| Crystal | Symmetry | System | Method | Basal-plane ρλ [10⁻¹⁶ Ω m²] | Bulk resistivity × MFP, c direction [10⁻¹⁶ Ω m²] |
|---|---|---|---|---|---|
| Hf-Mg-Al compound HfMgAl$_2$ | #123 | at the lattice parameters of HfZnAl$_2$ | DFT (PBEsol) | 14.70 | 14.85 |